Simulation summary

HSE06@PBE gives ordered Sn0.5Ge0.5O (P4/nmm) a calculated E_gap of 1.5 eV.